First-principles data

When a neutral B vacancy in Al3BP2As2 (Pmm2) (72-atom cell, from the pure elements) is calculated with PBEsol, the formation enthalpy is 1.13 eV.